DFT results

Ir(acac)3(ad) + O(ad) → Ir(CH3C(O)CC(CH3)O)(acac)2(ad) + OH(ad) at the iridium (111) surface, acac: acetylacetonate
functional: RPBE//rev-vdW-DF2
remark: this method puts whole depositions too far uphill
reaction energy (each species adsorbed separately): 0.27 eV

reaction ZrF4(CO)(g) + e⁻ → ZrF3(CO)⁺(g) + F(g) + 2e⁻
functional: PBE0-D3(BJ)//ωB97X-D3(BJ)
remark: not checked against measurements
thermochemical threshold energy at 0 K: 13.48 eV

gas-phase dissociative ionization e⁻ + Te(iPr)2 → Te(iPr)⁺ + iPr + 2 e⁻
functional: ωB97M-V//ωB97X-D3(BJ)
remark: not checked against measurements
thermochemical threshold energy at 0 K: 10.13 eV

Σ67 (337)[1-10] symmetric tilt grain boundary in fcc Cu
functional: r²SCAN + Landauer transport
remark: this method missed its lab check; a lower structure may exist; may depend on the cell's size; the boundary changed form in its last relaxation
specific resistance: 0.0928 fΩ m²
mean electron reflection probability: 9.50 %
Landauer conductance per area: 1.024 ×10¹⁵ S/m²

a 3-layer stack of BN in Ab Bc Ab stacking, sites lettered from the bottom, anions in capitals, in an applied vertical field D/ε0, positive upward, atoms held fixed, steps are vacuum above minus below, without the applied field's own drop
functional: r²SCAN+rVV10
remark: not checked against measurements
electrostatic potential step at 2 V/nm: 1234.8 mV

Mo (space group Im-3m), free-standing 1.1 nm thick (100) film, 7 atomic layers, with 10.1 N atoms/nm² adsorbed in an ordered layer on the top face, 300 K, current along [001]
functional: PBEsol on rescaled r²SCAN geometries
remark: not checked against measurements; for the clean film: functionals differ widely on its moments
ratio to the clean film's ballistic conductance (along the same crystal direction): 0.773

Si–N bond-breaking reaction between HF and Si(OH)3-NHSi(OH)3 (silicon nitride in the cluster approximation) under aqueous conditions, 3 additional explicit water molecules, 1 M etchant, associative mechanism
functional: ωB97M-V/SMD//B3LYP-D4
remark: this method missed its lab check
Gibbs energy of the reactant complex relative to the separated reactants (25 °C): 21.3 kJ/mol
Gibbs energy of the first transition state relative to the separated reactants (Si-F forms, 25 °C): 42.0 kJ/mol
Gibbs energy of the intermediate relative to the separated reactants (adduct, 25 °C): -16.5 kJ/mol
Gibbs energy of the second transition state relative to the separated reactants (Si-N breaks, 25 °C): -9.6 kJ/mol
Gibbs energy of the product complex relative to the separated reactants (25 °C): -41.6 kJ/mol

2H-molybdenum diselenide, tin substitutional on molybdenum (Sn_Mo), Δμi = 0 for all elements, relative to the elemental phases
functional: HSE
remark: a hybrid suits this metal reservoir poorly; not checked against measurements
formation energy with Fermi level in mid gap: 4.27 eV
most stable charge with Fermi level in mid gap: -1 e
formation energy with Fermi level at valence band top (charge +1): 4.45 eV
formation energy with Fermi level at valence band top (charge 0): 4.46 eV
formation energy with Fermi level at valence band top (charge -1): 4.97 eV
formation energy with Fermi level at valence band top (charge -2): 5.99 eV

layered hexagonal (held flat) GaN with Sc on 33.3% of the cation sites, stress-free, one quasi-random Ga32Sc16N48 cell
functional: HSE06 on r²SCAN+rVV10 geometries
remark: this method missed its lab check
calculated band gap (counting any defect levels): 2.87 eV

GeH4 adsorbed on bare Ge(100), with buckled dimers (p(2×2)), coverage 0.78 per nm², intact
functional: r²SCAN+rVV10
remark: this method missed its lab check; at best metastable, as a reacted form is lower in r2SCAN+rVV10
adsorption energy (negative if bound): -0.40 eV

amorphous phase of In-Ga-Zn-O with 1:3:2 cation stoichiometry, O atom (bonded to 1 Ga and 3 Zn; 3.38 Å from the defect) at an O vacancy (charge 0; the missing O was bonded to 1 In, 1 Ga and 2 Zn; nearest metals Ga at 1.4 Å, Zn at 1.4 Å, In at 2.5 Å, Zn at 2.7 Å and Zn at 3.4 Å)
functional: r²SCAN
remark: such values missed their lab check; a learned potential made the glass
quadrupole coupling C_Q of ¹⁷O: 3.20 MHz
field-gradient asymmetry η: 0.82

neutral Be atom interacting with a neutral Ru atom in vacuum, lowest state found, E(AB) − E(A) − E(B)
functional: scalar-relativistic r²SCAN
remark: not checked against measurements
interaction energy (0.9 Å apart): 46.40 eV
interaction energy (1 Å apart): 27.92 eV
interaction energy (1.1 Å apart): 16.68 eV
interaction energy (1.2 Å apart): 9.776 eV
interaction energy (1.3 Å apart): 5.555 eV
interaction energy (1.4 Å apart): 2.408 eV